Computed values

| Formula | Space group | System | Method | Remark | Result |
|---|---|---|---|---|---|
| chalcopyrite zinc tin phosphide | - | (001)-oriented surface, terminated by half a layer of P over ZnSn | r²SCAN | - | depth of empty surface states below the conduction band minimum 0.45 eV; average surface stress (fxx + fyy)/2 (positive in tension) 1.0 N/m |
| Ti3Zn2O | P4132 | (100) surface, ending in Ti over Zn | r²SCAN | - | average surface stress (fxx + fyy)/2 (positive in tension) 0.8 N/m |
| TiWCu | P4/nmm | (100)-oriented surface, terminated by TiWCu over TiWCu | r²SCAN | - | average surface stress (fxx + fyy)/2 (positive in tension) 2.6 N/m |
| In4Sn3O12 | P1 | neutral O-site vacancy (V_O), Wyckoff position 1a at (0.3, 0.76, 0.55), O-rich limit | r²SCAN | - | formation energy before relaxation 4.29 eV; total magnetic moment change ΔM 0.0 Bohr magnetons |
| La3Ni2Pt2Ge4 | Immm | neutral Ge-site vacancy (V_Ge), 4i site at (0, 0, 0.45), Ge-rich conditions | r²SCAN | - | formation energy before relaxation 2.15 eV; total magnetic moment change ΔM 0.0 Bohr magnetons |
| Ag2BiSbSe4 | Imma | Bi-on-Ag antisite (Bi_Ag), 4a site (0, 0, 0), most favorable growth conditions for the defect | r2SCAN with HSE06 band edges | further charges may be stable | formation energy (charge +2, Fermi level at VBM) 0.11 eV; formation energy (charge +1, Fermi level at VBM) 0.76 eV; formation energy (charge 0, Fermi level at VBM) 1.42 eV |
| hexagonal boron nitride | - | interstitial vanadium diffusion, doubly positive, unpaired electrons: 3 | HSE | this method missed its lab check | ΔEm for migration in the (0 0 1) plane 1.54 eV |
| SrLaBi2S6 | P2_1/c | (011)-oriented surface, terminated by S over S and Bi, from the bulk band edges | HSE | - | CBM depth below vacuum 4.0 eV |
| In0.244Ga0.756As | F-43m | disordered solid solution | HSE | - | calculated Eg 1.1 eV |
| LiNb0.5Ta0.5O3 | R3c | random alloy | r²SCAN | - | average Nb–O nearest-neighbor distance 2.00 Å; average Ta–O nearest-neighbor distance 2.00 Å |
| BaMo0.7Zr0.3(PO4)2 | P-1 | disordered solid solution | r2SCAN+U | - | E_form -2.8 eV/atom |
| BaCaAu2In2 | P-3m1 | (0001)-oriented surface, terminated by AuIn over Ca | r²SCAN | - | vacuum work function 4.2 eV |